When a 2D slab of GeSb2STe3 is calculated with vdW-DF-C09 (remark: doubtful), the electron affinity χ is 4.23 eV.